DFT results

At the PBEsol level, AlGa₃O₈Zn₂ (space group R-3m) shows a lowest optical phonon frequency at Γ (imaginary shown as negative) of 127.6 cm⁻¹, an average ε∞ of 4.046, an isotropically averaged refractive index n(λ → ∞) of 2.011 and an optical anisotropy Δn (ne − no) of -0.021.